First-principles data

- HfZrO4 (Pc), Ga on Hf's site next to Ti on Hf's site, an ordered alloy, in its lowest form at each charge: DD-r2SCAN (remark: not checked against measurements) trace of the relaxation volume tensor for q = -1, EF at the VBM -2.6 Å^3, V_rel (q = -1, EF = CBM) -4.8 Å^3, biaxial strain coefficient of the formation energy ((001) plane, tensile strain positive) in charge state -1, Fermi energy at the valence-band maximum 29 meV/%, formation energy change per unit tensile strain under [100] uniaxial stress, q = -1, EF at the valence band maximum -17 meV/%
- wurtzite ZnO (P63mc), Ag on Zn's site next to N on O's site, in its lowest form at each charge: DD-r2SCAN (remark: not checked against measurements) trace of the relaxation volume tensor for q = -1, EF at the VBM 7.8 Å^3, V_rel (q = -1, EF = CBM) 5.3 Å^3, biaxial strain coefficient of the formation energy ((001) plane, tensile strain positive) in charge state -1, Fermi energy at the valence-band maximum -108 meV/%, formation energy change per unit tensile strain under [100] uniaxial stress, q = -1, EF at the valence band maximum -29 meV/%
- corundum (Al₂O₃), interstitial Ir (Irᵢ), in its lowest form at each charge: DD-r2SCAN (remark: the same atoms are lower as another defect; not checked against measurements) trace of the relaxation volume tensor for q = +3, EF at the VBM 19.3 Å^3, V_rel (q = +3, EF = CBM) 43.4 Å^3, biaxial strain coefficient of the formation energy ((001) plane, tensile strain positive) in charge state +3, Fermi energy at the valence-band maximum -24 meV/%, formation energy change per unit tensile strain under [100] uniaxial stress, q = +3, EF at the valence band maximum -9 meV/%
- bcc Fe (Im-3m), Pt on Fe's site: DFT (PBEsol) (remark: the same calculation in RPBE missed its lab check) V_rel 7.5 Å^3, rate of change of formation energy with (110) in-plane biaxial tensile strain -131 meV/%, formation energy change per unit tensile strain under [100] uniaxial stress -32 meV/%
- zinc-blende AlAs (F-43m), Ti on Al's site, in its lowest form at each charge: DD-r2SCAN (remark: not checked against measurements) trace of the relaxation volume tensor for q = +1, EF at the VBM 3.4 Å^3, V_rel (q = +1, EF = CBM) 0.5 Å^3, biaxial strain coefficient of the formation energy ((001) plane, tensile strain positive) in charge state +1, Fermi energy at the valence-band maximum -17 meV/%, formation energy change per unit tensile strain under [110] uniaxial stress, q = +1, EF at the valence band maximum -9 meV/%
- 4H-SiC (P6₃mc, No. 186), S dopant on a C site neighboring a P dopant on a Si site (S_C–P_Si), in its lowest form at each charge: DD-r2SCAN (remark: not checked against measurements) trace of the relaxation volume tensor for q = +1, EF at the VBM 9.7 Å^3, V_rel (q = +1, EF = CBM) 10.2 Å^3, biaxial strain coefficient of the formation energy ((001) plane, tensile strain positive) in charge state +1, Fermi energy at the valence-band maximum -326 meV/%, lowest slope of formation energy vs. tensile strain among defect orientations, uniaxial stress along [100], charge +1, Fermi level at the valence band maximum -156 meV/%, max ∂E_form/∂ε for [100] uniaxial stress, tension positive, maximum taken over orientations, charge state q = +1, εF = VBM -78 meV/%
- c-BN, interstitial Ag (Agᵢ), in the lowest form on its migration path: DFT (PBEsol) (remark: not checked against measurements) V_rel (q = 0) 23.8 Å^3
- cubic ZnS, Au dopant on a Zn site (Au_Zn), in its lowest form at each charge: DD-r2SCAN (remark: the spin is unsure; not checked against measurements) trace of the relaxation volume tensor for q = +1, EF at the VBM 7.5 Å^3, V_rel (q = +1, EF = CBM) 17.4 Å^3, lower bound over defect orientations of the formation energy change per unit tensile biaxial strain in the (001) plane, charge +1, Fermi level at VBM -66 meV/%, (dE_f/dε_∥)_max over orientations, (001) biaxial strain, tension positive, q = +1, EF = E_VBM -12 meV/%, lowest slope of formation energy vs. tensile strain among defect orientations, uniaxial stress along [110], charge +1, Fermi level at the valence band maximum -64 meV/%, max ∂E_form/∂ε for [110] uniaxial stress, tension positive, maximum taken over orientations, charge state q = +1, εF = VBM -3 meV/%
- diamond cubic Si (Fd-3m), Ga on Si's site next to Pt on Si's site, in its lowest form at each charge: HSE06 hybrid DFT trace of the relaxation volume tensor for q = +1, EF at the VBM 2.1 Å^3, V_rel (q = +1, EF = CBM) -0.7 Å^3, biaxial strain coefficient of the formation energy ((001) plane, tensile strain positive) in charge state +1, Fermi energy at the valence-band maximum -16 meV/%, lowest slope of formation energy vs. tensile strain among defect orientations, uniaxial stress along [110], charge +1, Fermi level at the valence band maximum -13 meV/%, max ∂E_form/∂ε for [110] uniaxial stress, tension positive, maximum taken over orientations, charge state q = +1, εF = VBM -2 meV/%
- niobium nitride NbN (P6̄m2, No. 187), F hopping between interstitial positions, at the highest saddle for diffusion in three dimensions, F next to 4 Nb and 3 N, host N displaced off the lattice sites: r2SCAN meta-GGA (remark: rough, from a coarse k-mesh) V_rel 11.6 Å^3
- monoclinic ZrO2 (P21/c), Nb on Zr's site next to a vacancy of O, in its lowest form at each charge: HSE06 hybrid DFT (remark: not checked against measurements) trace of the relaxation volume tensor for q = +1, EF at the VBM -5.4 Å^3, V_rel (q = +1, EF = CBM) -6.0 Å^3, biaxial strain coefficient of the formation energy ((001) plane, tensile strain positive) in charge state +1, Fermi energy at the valence-band maximum 111 meV/%, formation energy change per unit tensile strain under [100] uniaxial stress, q = +1, EF at the valence band maximum 58 meV/%
- iridium oxide IrO₂ (P4₂/mnm, No. 136), B hopping between interstitial positions, at the highest saddle for diffusion along [001], B next to 4 O: r2SCAN meta-GGA (remark: rough, from a coarse k-mesh) V_rel 9.0 Å^3
- sinoite (Si₂N₂O), P dopant on a Si site neighboring a B dopant on a Si site (P_Si–B_Si), in its lowest form at each charge: HSE06 hybrid DFT (remark: the pair may not be bound; not checked against measurements) trace of the relaxation volume tensor for q = -2, EF at the VBM 0.0 Å^3, V_rel (q = -2, EF = CBM) -18.6 Å^3, biaxial strain coefficient of the formation energy ((001) plane, tensile strain positive) in charge state -2, Fermi energy at the valence-band maximum -39 meV/%, formation energy change per unit tensile strain under [100] uniaxial stress, q = -2, EF at the valence band maximum 2 meV/%
- hafnium oxide HfO₂ (Pca2₁, No. 29), Y dopant on a Hf site neighboring a F dopant on an O site (Y_Hf–F_O), in its lowest form at each charge: r2SCAN meta-GGA (remark: not checked against measurements) V_rel (q = 0) 6.8 Å^3, rate of change of formation energy with (001) in-plane biaxial tensile strain at charge 0 -118 meV/%, slope of defect formation energy vs. axial tensile strain, uniaxial stress in the [100] direction, q = 0 -38 meV/%
- α-GaN, Fe dopant on a Ga site neighboring a B dopant on a Ga site (Fe_Ga–B_Ga), in its lowest form at each charge: r2SCAN meta-GGA (remark: not checked against measurements) trace of the relaxation volume tensor for q = -1, EF at the VBM -10.2 Å^3, V_rel (q = -1, EF = CBM) -15.9 Å^3, biaxial strain coefficient of the formation energy ((001) plane, tensile strain positive) in charge state -1, Fermi energy at the valence-band maximum 216 meV/%, lowest slope of formation energy vs. tensile strain among defect orientations, uniaxial stress along [100], charge -1, Fermi level at the valence band maximum 46 meV/%, max ∂E_form/∂ε for [100] uniaxial stress, tension positive, maximum taken over orientations, charge state q = -1, εF = VBM 87 meV/%
- body-centered cubic Nb, Cr-vacancy complex (V_Nb–Cr_Nb), in the lowest form on its migration path: r2SCAN meta-GGA (remark: the same calculation in PBEsol missed its lab check) V_rel -12.0 Å^3
- zircon-type HfSiO₄, interstitial Ta (Taᵢ), in the lowest form on its migration path: HSE06 hybrid DFT (remark: a rival form or path lies close; not checked against measurements) trace of the relaxation volume tensor for q = +2, EF at the VBM 14.9 Å^3, V_rel (q = +2, EF = CBM) 22.8 Å^3
- α-quartz SiO₂ (P3₂21, No. 154), N dopant on an O site neighboring a Ga dopant on a Si site (N_O–Ga_Si), in its lowest form at each charge: DD-r2SCAN (remark: not checked against measurements) trace of the relaxation volume tensor for q = -1, EF at the VBM 12.9 Å^3, V_rel (q = -1, EF = CBM) -7.8 Å^3
- cubic Sc₂O₃ (Ia3̄, No. 206), interstitial H neighboring a Zr dopant on a Sc site (Hᵢ–Zr_Sc), in its lowest form at each charge: r2SCAN meta-GGA (remark: not checked against measurements) V_rel (q = 0) 4.2 Å^3, lower bound over defect orientations of the formation energy change per unit tensile biaxial strain in the (001) plane, defect charge 0 -58 meV/%, biaxial strain coefficient of the defect formation energy ((001) plane, tensile positive), highest value over all orientations, charge state 0 -47 meV/%, lowest slope of formation energy vs. tensile strain among defect orientations, uniaxial stress along [110], charge 0 -39 meV/%, strain derivative of the defect formation energy for uniaxial stress along [110] (tensile strain positive), charge state 0, maximum over defect orientations -5 meV/%
- cubic Y₂O₃ (Ia3̄, No. 206), F dopant on an O site neighboring an Al dopant on an Y site (F_O–Al_Y), in its lowest form at each charge: r2SCAN meta-GGA (remark: not checked against measurements) V_rel (q = 0) -10.4 Å^3
- zincblende InP (F4̄3m, No. 216), Bi dopant on an In site (Bi_In), in its lowest form at each charge: DD-r2SCAN trace of the relaxation volume tensor for q = +2, EF at the VBM 12.0 Å^3, V_rel (q = +2, EF = CBM) 40.1 Å^3, biaxial strain coefficient of the formation energy ((001) plane, tensile strain positive) in charge state +2, Fermi energy at the valence-band maximum -49 meV/%, formation energy change per unit tensile strain under [110] uniaxial stress, q = +2, EF at the valence band maximum -24 meV/%
- 3C-GaP, interstitial Be (Beᵢ), in the lowest form on its migration path: HSE06 hybrid DFT (remark: not checked against measurements) trace of the relaxation volume tensor for q = +2, EF at the VBM 9.4 Å^3, V_rel (q = +2, EF = CBM) 2.9 Å^3
- HfB2 (P6/mmm), O trapped at a vacancy of Hf, O next to 1 B: r2SCAN meta-GGA (remark: rough, from a coarse k-mesh) V_rel 2.3 Å^3
- titanium silicide TiSi (Pnma, No. 62), Br hopping between interstitial positions, at rest Br takes a site of Si and pushes that atom out, at the highest saddle for diffusion in three dimensions, Br next to 6 Ti and 4 Si, host Si displaced off the lattice sites: r2SCAN meta-GGA (remark: rough, from a coarse k-mesh) V_rel 32.6 Å^3
- β-Ga2O3 (C2/m), Be on Ga's site next to Si on Ga's site, in its lowest form at each charge: DD-r2SCAN (remark: not checked against measurements) V_rel (q = 0) -12.0 Å^3, rate of change of formation energy with (001) in-plane biaxial tensile strain at charge 0 177 meV/%, slope of defect formation energy vs. axial tensile strain, uniaxial stress in the [100] direction, q = 0 15 meV/%
- Al-Zr compound Al₃Zr (Pm3̄m, No. 221), Al vacancy neighboring interstitial O (V_Al–Oᵢ): r2SCAN meta-GGA (remark: probably only metastable against splitting into two defects) ΔV_rel, 216-site supercell 5.6 Å^3, d_min(defect–Al) 1.78 Å, separation between the O defect and the vacancy center 1.59 Å, net atomic charge of the O defect atom from Bader analysis -1.72 e
- Ni2Al3 (P-3m1), interstitial Ti next to a vacancy of Ni, in a hole beside the vacant site: r2SCAN meta-GGA ΔV_rel, 180-site supercell 8.9 Å^3, d_min(defect–Al) 2.58 Å, separation between the Ti defect and the vacancy center 2.98 Å, net atomic charge of the Ti defect atom from Bader analysis 0.99 e
- zinc-blende GaAs (F-43m), Ga on As's site next to Mg on Ga's site, in its lowest form at each charge: DD-r2SCAN trace of the relaxation volume tensor for q = +3, EF at the VBM 22.6 Å^3, V_rel (q = +3, EF = CBM) 77.4 Å^3, biaxial strain coefficient of the formation energy ((001) plane, tensile strain positive) in charge state +3, Fermi energy at the valence-band maximum -121 meV/%, lowest slope of formation energy vs. tensile strain among defect orientations, uniaxial stress along [110], charge +3, Fermi level at the valence band maximum -60 meV/%, max ∂E_form/∂ε for [110] uniaxial stress, tension positive, maximum taken over orientations, charge state q = +3, εF = VBM -59 meV/%
- rutile SnO₂, Hg dopant on a Sn site (Hg_Sn), in its lowest form at each charge: r2SCAN meta-GGA (remark: not checked against measurements) trace of the relaxation volume tensor for q = -1, EF at the VBM 7.8 Å^3, V_rel (q = -1, EF = CBM) -0.8 Å^3
- rhombohedral LaAlO3 (R-3c), interstitial Cr, in the lowest form on its migration path: HSE06 hybrid DFT (remark: rough, as the host's stress is far from linear; a rival form or path lies close; not checked against measurements) trace of the relaxation volume tensor for q = +2, EF at the VBM 18.5 Å^3, V_rel (q = +2, EF = CBM) 15.6 Å^3
- Ru (P6₃/mmc, No. 194), interstitial S (Sᵢ), most stable site, S next to 6 Ru: r2SCAN meta-GGA (remark: rough, from a coarse k-mesh) V_rel 18.3 Å^3
- α-quartz GeO2 (P3121), P on Ge's site next to Y on Ge's site, in its lowest form at each charge: DD-r2SCAN (remark: not checked against measurements) V_rel (q = 0) 16.5 Å^3, rate of change of formation energy with (001) in-plane biaxial tensile strain at charge 0 -67 meV/%, lowest slope of formation energy vs. tensile strain among defect orientations, uniaxial stress along [100], charge 0 -63 meV/%, strain derivative of the defect formation energy for uniaxial stress along [100] (tensile strain positive), charge state 0, maximum over defect orientations 46 meV/%